First-principles data

At the DFT (r2SCAN) level, the V_N + 2H defect close to the interface of Si$_{3}$N$_{4}$ on the polar faces of GaN (5.1 Å into amorphous Si$_{3}$N$_{4}$ from interface 1 (Ga face, (0001), of GaN)) (remark: one site in one model; the passivant doesn't stay bonded at the defect; this method missed its lab check) shows a N-H bond distance, charge state +2 of 1.035 Å, a harmonic-approximation N-H stretch wavenumber ν̃ at q = +2 of 3205 cm^-1, an anharmonic N-H stretch wavenumber, charge state +2 of 3012 cm^-1, a harmonic N–²H stretching frequency, charge state +2 of 2342 cm^-1 and an anharmonic N-D stretch wavenumber at charge state +2 of 2239 cm^-1.

At the DFT (r2SCAN) level, a Ga dangling bond (backed by two As and one O) with added NH2 near the interface of Al2O3 on cation-terminated In0.5Ga0.5As(001) (in In$_{0.5}$Ga$_{0.5}$As, 0.3 Å from the lower cation-terminated In$_{0.5}$Ga$_{0.5}$As(001)/Al$_{2}$O$_{3}$ interface (no. 2)) (remark: one site in one model; the passivant also bonds to other atoms; this method missed its lab check) shows a N-H bond distance, charge state 0 of 1.019 Å, a harmonic-approximation N-H stretch wavenumber ν̃ at q = 0 of 3448 cm^-1, an anharmonic N-H stretch wavenumber, charge state 0 of 3293 cm^-1, a harmonic N–²H stretching frequency, charge state 0 of 2519 cm^-1 and an anharmonic N-D stretch wavenumber at charge state 0 of 2436 cm^-1.